La$_{2}$LuScO$_{6}$ (space group Pm, no. 6), neutral vacancy on the O sublattice (site 1 of 6), supercell of 30 atoms
functional: DFT-PBEsol
average outward movement of the atoms coordinating the defect site: 0.049 Å
displacement d$_{max}$ of the most displaced host atom: 0.097 Å